Simulation summary

compound & case & theory & remark & result \\
\hline
interstitial O near the interface of amorphous ZrO2 on amorphous Al2O3 & 1.5 Å into the amorphous Al2O3 from interface 1, bonded to 1 Al + 3 Zr at charge +2, bonded to 3 Al + 1 Zr at charge -2 & HISS & one site in one model; the defect moves or rebonds away from this site; its depth differs with its charge; the same calculation in HSE06 missed its lab check & E_t − E_v (+2/0), a-ZrO2 1.54 eV \\
normal spinel MgAl2O4 & Nb on the Mg site (Nb(Mg)) & DD-RSH-CAM & - & nearest-neighbour Nb–O distance, charge state -3 2.15 Å; displacement of Nb from the lattice site in charge state -3 0.53 Å \\